Ag2In2Te3S [C2, no. 5], Te-on-S antisite (Te_S), in the growth that favours it most
functional: r2SCAN+rVV10 with HSE06 band edges
formation energy at the VBM for charge state 0: -0.10 eV

HoFe4Al8 [I4/mmm, no. 139], (110) surface, top layer a half layer of Fe, then 2 Al
functional: r2SCAN
surface energy σ: 2.0 J/m2

monoclinic Y2MoO6, (100) surface, top layer O, then O and Y, from the bulk band edges
functional: r2SCAN
VBM depth below vacuum: 6.2 eV

samarium tritelluride (SmTe3) [Cmcm, no. 63]
functional: r2SCAN+rVV10
dNN(Te–Te): 3.07 Å
closest Sm–Te contact distance: 3.21 Å